First-principles data

a-InGaZnO4 (cooling rate 270 K/ps), 11 non-hydroxyl O atoms (those within 4 Å of the defect) at interstitial H (charge -1; as a hydroxyl; nearest metals Zn at 2.3 Å, In at 2.5 Å, In at 2.6 Å, In at 2.7 Å and In at 2.9 Å) by r2SCAN (remark: not checked against measurements; a learned potential made the glass; metals trap two of the electrons, and in HSE06 such forms are almost never as stable as charge +1; without the cell's charged background, about 0.2 eV higher per unit of positive charge) → mean O 1s binding energy shift in the initial-state approximation, relative to the same atoms without the defect -0.24 eV